Crystal, System, Functional, Remark, Result
the reaction Al(C2H5)3* → Al(C2H5)2* + C2H5* on Al/Ru-terminated RuAl(110), -, rev-vdW-DF2, -, "r(Al···C) of the scissile bond in the transition structure 3.20 Å; absolute value of the transition-state imaginary frequency, frozen slab 213 cm⁻¹; net Bader charge of the adsorbate at the transition state 0.22 e; ZPE(TS) − ZPE(reactant state) 0.00 eV"
Al(CH₃)₃* ⟶ Al(CH₃)₂* + CH₃* on Al/Co-terminated CoAl(110) with an Cl areal density of 6.6 atoms per nm², 0.91 nm² cell, rev-vdW-DF2, "the saddle has no imaginary mode on a rigid slab; the layer rearranges into a higher form than its reference, and a lower one may exist; DFT didn't follow the whole path", r(Al···C) of the scissile bond in the transition structure 2.33 Å; net Bader charge of the adsorbate at the transition state 0.18 e; ZPE(TS) − ZPE(reactant state) 0.04 eV